Calculated properties

| formula | space group | method | result |
|---|---|---|---|
| trigonal RbK3Mo2O8 | P-3m1 | r2SCAN meta-GGA | mean Bader charge (Rb) 0.87 e; mean Bader charge (K) 0.89 e; mean Bader charge (Mo) 2.67 e; mean Bader charge (O) -1.11 e |
| monoclinic C6H16Br4Cu2N2 | P2_1/c | r²SCAN+rVV10 | mean Bader charge (N) -1.11 e; mean Bader charge (H) 0.17 e; mean Bader charge (Cu) 0.51 e; mean Bader charge (C) 0.17 e; mean Bader charge (Br) -0.63 e |
| HfZrAs2 | P63mc | r2SCAN meta-GGA | mean Bader charge (Hf) 1.71 e; mean Bader charge (Zr) 1.63 e; mean Bader charge (As) -1.67 e |
| orthorhombic BaIrGa3 | Imma | r2SCAN meta-GGA | mean Bader charge (Ba) 1.21 e; mean Bader charge (Ir) -1.44 e; mean Bader charge (Ga) 0.08 e |
| monoclinic C9H4BrNS3 | C2/c | r²SCAN+rVV10 | mean Bader charge (C) -0.03 e; mean Bader charge (H) 0.10 e; mean Bader charge (N) -1.26 e; mean Bader charge (S) 0.38 e; mean Bader charge (Br) 0.01 e |
| Ti5Pd6Al | Immm | r2SCAN meta-GGA | mean Bader charge (Ti) 1.30 e; mean Bader charge (Pd) -1.36 e; mean Bader charge (Al) 1.66 e |
| orthorhombic Y4IrSe2S | Imma | r2SCAN meta-GGA | mean Bader charge (Y) 1.77 e; mean Bader charge (Ir) -2.48 e; mean Bader charge (Se) -1.49 e; mean Bader charge (S) -1.60 e |
| rhombohedral boron phosphide (BP) | R-3m | r2SCAN meta-GGA | mean Bader charge (B) 0.67 e; mean Bader charge (P) -0.67 e |
| monoclinic SrCa2CdBr8 | P2/m | r²SCAN+rVV10 | mean Bader charge (Sr) 1.60 e; mean Bader charge (Ca) 1.57 e; mean Bader charge (Cd) 1.13 e; mean Bader charge (Br) -0.73 e |
| orthorhombic FePd5Pt6 | Cmmm | r2SCAN meta-GGA | mean Bader charge (Fe) 1.02 e; mean Bader charge (Pd) 0.09 e; mean Bader charge (Pt) -0.24 e |
| YScMgCo | P4mm | r2SCAN meta-GGA | mean Bader charge (Y) 1.22 e; mean Bader charge (Sc) 1.26 e; mean Bader charge (Mg) -0.20 e; mean Bader charge (Co) -2.28 e |
| trigonal GaSiAsS | P3m1 | r²SCAN+rVV10 | mean Bader charge (Ga) 0.93 e; mean Bader charge (Si) 0.88 e; mean Bader charge (As) -0.92 e; mean Bader charge (S) -0.89 e |
| hexagonal Sr6Sn2Ge | P-62m | r2SCAN meta-GGA | mean Bader charge (Sr) 1.27 e; mean Bader charge (Sn) -2.51 e; mean Bader charge (Ge) -2.57 e |
| tetragonal La4ScMg | P4/mmm | r2SCAN meta-GGA | mean Bader charge (La) 0.19 e; mean Bader charge (Sc) -0.20 e; mean Bader charge (Mg) -0.55 e |
| monoclinic SnTe5 | P2/m | r²SCAN+rVV10 | mean Bader charge (Sn) 0.67 e; mean Bader charge (Te) -0.13 e |
| monoclinic C10H6N4O4 | P2_1/c | r²SCAN+rVV10 | mean Bader charge (C) 0.29 e; mean Bader charge (H) 0.13 e; mean Bader charge (O) -0.49 e; mean Bader charge (N) -0.43 e |